Within r2SCAN meta-GGA, UCo₂Si₂ [I4/mmm] is found to have an electrons per atom (filled shells, U 6d) of 3.0, a band centre from the Fermi level (filled shells, U 6d) of -3.26 eV, an electrons per atom (filled shells, U 5f) of 2.8, a band centre from the Fermi level (filled shells, U 5f) of -0.87 eV, an electrons per atom (filled shells, Co 3d) of 7.9 and a band centre from the Fermi level (filled shells, Co 3d) of -2.19 eV.
Na₃Ho₂SbSe₆ [C2/m] was studied in r2SCAN+rVV10, where its energy of formation equals -1.57 eV/atom.
Within r2SCAN+rVV10, InGa₂I₃ [I4/mmm] is found to have a mean Bader basin volume (In) of 30.0 Å³, a mean Bader basin volume (Ga) of 25.4 Å³ and a mean Bader basin volume (I) of 46.3 Å³.
YZr₂Co₂ [I4/mmm] was studied in r2SCAN meta-GGA, where its mean Bader charge (Y) equals 1.56 e, its mean Bader charge (Zr) equals 1.00 e and its mean Bader charge (Co) equals -1.78 e.
Ni₇AlSb₂P₂ [I4/mmm] was studied in r2SCAN meta-GGA, where its electrons per atom (filled shells, Ni 3d) equals 8.9, its band centre from the Fermi level (filled shells, Ni 3d) equals -2.21 eV, its electrons per atom (filled shells, Al 3p) equals 2.5, its band centre from the Fermi level (filled shells, Al 3p) equals -4.04 eV, its electrons per atom (filled shells, Sb 5s) equals 1.8 and its band centre from the Fermi level (filled shells, Sb 5s) equals -9.59 eV.
Ba₂Sn₂Bi₂As [C2/m] was studied in r2SCAN+rVV10, where its nearest neighbours (Sn–As) equals 2.70 Å, its nearest neighbours (Sn–Bi) equals 3.05 Å and its nearest neighbours (Ba–As) equals 3.24 Å.
YCuOSe [P4/nmm] was studied in r2SCAN meta-GGA, where its mean electron mass equals 0.30 m_e.
Within r2SCAN+U, Ca₂FeNb₂O₈ [C2/c] is found to have a magnetisation of 0.29 T.
Within r2SCAN meta-GGA, Sc₄Ag₃Sn [P4/mmm] is found to have an absorption of a small sphere in water (400 to 700 nm) of 21 μm²/μm³ and an absorption of a small sphere in water (700 to 1350 nm) of 8.3 μm²/μm³.
AgAuBi [P4/nmm] was studied in r2SCAN meta-GGA, where its elastic constant (C11) equals 100 GPa, its elastic constant (C12) equals 77.0 GPa, its elastic constant (C13) equals 80.3 GPa, its elastic constant (C33) equals 115 GPa, its elastic constant (C44) equals 17.8 GPa and its elastic constant (C66) equals 33.5 GPa.
Sr₁₅Pd₅O₂₄ [R32] was studied in r2SCAN meta-GGA, where its energy above hull equals 20 meV/atom, its cohesive energy equals 4.94 eV/atom and its density equals 5.79 g/cm³.
Within r2SCAN meta-GGA, Hf₂NbVGe₂ [Immm] is found to have an elastic constant (C44) of 96.3 GPa, an elastic constant (C55) of 90.9 GPa and an elastic constant (C66) of 154 GPa.
Ca₂ScAlO [P4/mmm] was studied in r2SCAN meta-GGA, where its permittivity at 633 nm (ε1) equals -2.2 and its permittivity at 633 nm (ε2) equals 21.
Li₃HoEr₂Se₆ [C2/m] was studied in r2SCAN meta-GGA, where its electron density of states mass equals 1.2 m_e, its effective density of conduction states at 300 K equals 3.1e+19 per cm³, its distance to the next conduction band equals 0.57 eV, its hole mass equals 0.78 m_e, its hole density of states mass equals 2.2 m_e and its effective density of valence states at 300 K equals 8.3e+19 per cm³.
Ba₂PdZn₆Ga [R-3m] was studied in r2SCAN meta-GGA, where its interband ε2 (3 eV) equals 10 and its interband ε2 (5 eV) equals 4.2.
Within HSE06 hybrid DFT, Fe3Si4 [C2/m] is found to have a calculated band gap of 0.00 eV.
Within r2SCAN meta-GGA, Ag₃PdF₈ [R-3m] is found to have a resistivity times mean free path along worst axis of 51.6 ×10⁻¹⁶ Ω m² and a spin polarisation of current of -100 %.
Within r2SCAN meta-GGA, CdHF₃ [P2₁/c] is found to have a nearest neighbours (H–F) of 1.02 Å and a nearest neighbours (Cd–F) of 2.22 Å.
SrPd4Si12 [Im-3] was studied in r2SCAN meta-GGA, where its plasma frequency equals 3.88 eV, its rms Fermi velocity equals 4.58 ×10⁵ m/s and its resistivity times mean free path equals 16.0 ×10⁻¹⁶ Ω m².
Y3RhIr2InSn2 [Amm2] was studied in r2SCAN meta-GGA, where its field gradient Vzz (Sn) equals -2.98 ×10²¹ V/m² and its field gradient's asymmetry (Sn) equals 0.85.
Within r2SCAN meta-GGA, Gd₃MgAlS₇ [P6₃] is found to have an electrons per atom (filled shells, Gd 5d) of 1.7, an electrons per atom (filled shells, Gd 4f) of 7.1, a band centre from the valence band top (filled shells, Gd 4f) of -4.44 eV, an electrons per atom (filled shells, Al 3p) of 1.6, an electrons per atom (filled shells, S 3p) of 4.8 and a band centre from the valence band top (filled shells, S 3p) of -2.04 eV.
Zr₃InN [P4/mbm] was studied in r2SCAN meta-GGA, where its mean Bader basin volume (Zr) equals 16.7 Å³, its mean Bader basin volume (In) equals 29.0 Å³ and its mean Bader basin volume (N) equals 12.6 Å³.
Within r2SCAN meta-GGA, SrMg₁₁Pt [C2/m] is found to have an electrons per atom (filled shells, Pt 5d) of 9.5 and a band centre from the Fermi level (filled shells, Pt 5d) of -3.22 eV.
barbosalite (Fe₃(PO₄)₂(OH)₂) was studied in r2SCAN+U, where its elastic constant (C44) equals 54.1 GPa, its elastic constant (C55) equals 62.8 GPa, its elastic constant (C66) equals 68.0 GPa, its elastic constant (C15) equals 10.1 GPa, its elastic constant (C25) equals 1.5 GPa and its elastic constant (C35) equals 3.4 GPa.
Tl2LaCeSe4 [P2/m] was studied in r2SCAN+rVV10, where its volume equals 31.4 Å³/atom.
CsBeAuS₂ [Cmme] was studied in r2SCAN+rVV10, where its hole mass (along a) equals 0.10 m_e, its hole mass (along c) equals 0.86 m_e and its hole mass (along b) equals 50 m_e.
Sr5InGe2 [I4/mcm] was studied in r2SCAN meta-GGA, where its nearest neighbours (Ge–Ge) equals 2.63 Å, its nearest neighbours (Sr–Ge) equals 3.29 Å and its nearest neighbours (Sr–In) equals 3.60 Å.
Within r2SCAN+rVV10 shifted to the HSE06 gap, C₁₀H₁₉Br₂N₃ [P2₁] is found to have an onset of direct absorption at 1 per μm of 4.19 eV, a calculated onset above band gap of 0.02 eV, an onset of direct absorption at 10 per μm of 4.33 eV, a direct absorption at 589 nm of 0.00 per μm and an efficiency of an ideal solar cell 0.5 μm thick by direct absorption of 0.0 %.
Within r2SCAN meta-GGA, NbNiPt₂ [Pmmn] is found to have a reflectance (450 nm) of 59 %, a reflectance (550 nm) of 58 %, a reflectance (633 nm) of 59 % and a reflectance (650 nm) of 58 %.
Within r2SCAN meta-GGA, RhZnAl₄ [I4₁/amd] is found to have a wavelength (dip in reflectance) of 500 nm and a reflectance (dip in reflectance) of 40 %.
Within r2SCAN meta-GGA, BaMg₂F₆ [P4/mmm] is found to have an electron mass (in the ab plane) of 0.61 m_e and an electron mass (along c) of 0.58 m_e.
Within r2SCAN+rVV10, C₅H₇BClNO₂ [Pc] is found to have a field gradient Vzz (B) of 2.99 ×10²¹ V/m², a field gradient's asymmetry (B) of 0.19, a quadrupole coupling size (B) of 2.93 MHz, a highest NQR line (B) of 1.47 MHz, a field gradient Vzz (N) of 1.64 ×10²¹ V/m² and a field gradient's asymmetry (N) of 0.28.